With HSE06, we obtain for the neutral v_Ta defect (site 1 of 2) in Ta3CrTi2C6 (C2/m, no. 12) (calculated in a cell of 24 atoms) a density of electronic states g(E) within roughly 0.4 eV on either side of the Fermi level of 0.193 states/eV per atom, a spin polarization near E_F of 24.02 %, a net magnetic moment of the simulation cell (spin only) of 3.692 μB and a highest spin magnetic moment among all atomic sites of 2.068 μB.
Calculations on LaPt2ZnSi (P4/nmm) with PBEsol yield a density of electronic states g(E) within roughly 0.4 eV on either side of the Fermi level of 0.690 states/eV per atom.